Formula	Space group	Case	Theory	Calculated band gap [eV]
BeHg3S4	I-42m	-	r²SCAN	0.79
Pb4Sn4Te5Se3	No. 8	-	PBE0	1.41
MgNi2Al(110) slab	No. 225	10.3 Å thick	HSE	0.00
AgCuAu2Sn2	Cmme	(010) surface, 13.3 Å film	HSE	0.00
La2PtSn2	C2/m	(010) surface, 9.3 Å film	r²SCAN	0.00
Y5PdIn4(101) slab	No. 123	10.3 Å thick	GGA-PBEsol	0.00
BaSrCd2Cr4O16	No. 115	-	DD-RSH-CAM	5.53
Co2Cu2Al	I4/mmm	(101) surface, 8.2 Å film	HISS	0.00
Hf2Nb2TaTi3C8	No. 1	-	r2SCAN+SOC	0.00
Ta2WCu	-	(110) surface slab, thickness ≈ 9 Å, Ag substituted for the outermost Cu	LDA	0.00
PdNi	-	(001) film, about 9 Å thick ({311} on the underlying cubic axes), with Cu for the outermost Pd	GGA-PBEsol	0.00
LaPd5Ag2	No. 139	-	r²SCAN	0.00
NaIn2I3(001) slab	No. 71	7.2 Å thick	GW (G0W0@PBEsol)	3.26
SeO2	No. 26	-	RS-DDH	5.96
LiZn2GaSe4	No. 121	-	r²SCAN	2.23
Tl2RuCl2Br4(110) slab	No. 12	17.0 Å thick	GGA-PBEsol	0.00